formula	symmetry	system	method	remark	result	experimental value
Cd₂CuGaS₄	Cm	-	r2SCAN	-	κ_L along a at room temperature (BTE, r2SCAN) 2.32 W/m·K; κ_lat,b (300 K, BTE, r2SCAN) 3.05 W/m·K; r2SCAN BTE lattice thermal conductivity along c at room temperature 1.89 W/m·K; thermal-conductivity-weighted median phonon mean free path at room temperature from r2SCAN BTE calculations 47.9 nm; average lattice thermal conductivity κ_L at room temperature without isotope scattering (Boltzmann transport equation, r2SCAN) 2.49 W/m·K; four-phonon contribution to the total scattering rate of heat-carrying phonons at room temperature (BTE, r2SCAN) 22.4 %	-
NaNbO₈P₂	P2₁/c	-	HSE06	-	calculated E_g^dir 5.11 eV	-
Er3AsS2	Immm	-	r2SCAN	-	E_form -2.1 eV atom⁻¹	-
AgMg2GaS4	I-42m	-	r2SCAN	-	average volume per atom 22 Å3/atom	-
(113̄)-oriented LaMgO₆SrTa surface	Pc	-	r2SCAN	-	E_surf 1.4 J/m2	-
Ge₂Zn₂Zr	Cmcm	-	r2SCAN	-	plasma frequency anisotropy ω_p,mid/ω_p,max along the principal axes 0.99; integrated solar absorptance A_sol of an optically flat surface 39 %; visible light transmission (VLT) at 10 nm film thickness 13 %; plasmonic figure of merit −ε′/ε″ at 633 nm 0.00; reflectance at 633 nm 59 %; reflectivity difference ΔR between polarisations at λ = 633 nm 9 points	-
AgCdInSe₃	Cm	-	r2SCAN+rVV10	-	calculated E_g^dir 0.18 eV	-
AuGeTe	Pmn2₁	wavelength: 633, thickness: 10	r2SCAN	-	reflectivity difference ΔR between polarisations at λ = 633 nm 2 points	-
cubic barium metastannate	Pm3̄m	-	r2SCANh	without LO-TO splitting	ω_max(Γ) 628 cm^-1	highest zone-centre phonon 723 cm⁻¹ (cubic perovskite, single crystal, LO3 mode, flux-grown, far-IR spectroscopy)
Cu₅Ge₃La₂	Ibam	-	r2SCAN	-	E_form -0.5 eV atom⁻¹	-
Cl₄SrZn	I4₁/a	-	r2SCAN	-	average volume per atom 25 Å3/atom	-
GeSi₂Ti₅	Cmcm	-	r2SCAN	-	G 99 GPa; E 241 GPa	-
(312)-oriented CoNb₂ surface	I4/mcm	NSP calculation	r2SCAN	-	workfunction 4.2 eV	-
YCrTeO6	P-31c	-	HSE06	-	calculated E_g^dir 4.64 eV	-
Ti3TaGe2C2	P3m1	-	r2SCAN	-	G 107 GPa; E 268 GPa	-
CaCrLaMoO₆	Pc	-	HSE06	-	calculated bandgap energy 1.5 eV	-
B₂CaO₆Ti	R3̄	temperature: 300	HSE06	-	lattice part of the thermal conductivity parallel to c at room temperature (Boltzmann transport theory, HSE06 hybrid DFT) 5.90 W/m·K	-
Cd₄OS₃	P4̄3m	-	HSE06	-	average volume per atom 23 Å3/atom	-
(110)-oriented ordered Cd₀.₅Zn₀.₅GeP₂ surface	I4̄	-	r2SCAN+rVV10	-	E_surf 0.9 J/m2	-
(130)-oriented F₇KSc₂ surface	Cmmm	-	r2SCAN	-	E_surf 0.5 J/m2	-
scandium monocarbide	Pnma	-	r2SCAN	-	K_0 162 GPa	-
N₆W₅	P6₃/mcm	temperature: 300, grain: 20	Boltzmann equation in r2SCAN	-	r2SCAN BTE mode-averaged phonon linewidth normalized by frequency at room temperature 0.79 %; relative coherence contribution to the lattice thermal conductivity at room temperature (BTE, r2SCAN) 3.32 %	-
Cl₄N₃Sb	P2₁/c	-	r2SCAN+rVV10	-	E_form -0.3 eV atom⁻¹	-
KSn₄Te₅	C2/m	-	r2SCAN+rVV10	-	calculated bandgap energy 0.0 eV	-